DFT results

Q: What does BEEF-vdW give for AuBr3Rb4 in Cmmm?
A: The theoretical bandgap is 3.35 eV.

Task: estimate the HSE result for zinc-blende CdS in F-43m (under biaxial strain of +1% in the (110) plane, other dimensions fixed).
Answer: theoretical bandgap 1.82 eV
As measured, unstrained CdS (sphalerite, F-43m) has a band gap of 2.42 eV (298 K).

Q: What does GGA-PBEsol give for Au2ZnSiS2Se2 in C2?
A: The theoretical bandgap is 0.62 eV.

Q: What does HSE give for hcp Cd?
A: The theoretical bandgap is 0.00 eV.
As measured, it has a band gap of 0 eV (a metal, no gap).

Task: estimate the DFT-LDA result for Sc2InGaN4 in P2/m (+1.6% biaxial strain in the (001) plane).
Answer: theoretical bandgap 1.29 eV

Task: estimate the HSE result for Cu2S3Zr in C2/m.
Answer: theoretical bandgap 1.52 eV

Task: estimate the HSE result for CdSn2Te2Se in C2.
Answer: theoretical bandgap 0.00 eV

Q: What does HSE give for MgHfN2 in R-3m (on the lattice of MgTiN2)?
A: The theoretical bandgap is 1.70 eV.